DFT results

Compound; Method; Electronic permittivity; Refractive index; Birefringence; Reflectance below the gap; Electronic polarisability [Å³ per formula unit]
lithium gallosilicate bromide sodalite (Li₄Ga₃Si₃O₁₂Br); HSE06; 2.50; 1.58; 0.000; 0.051; 24.9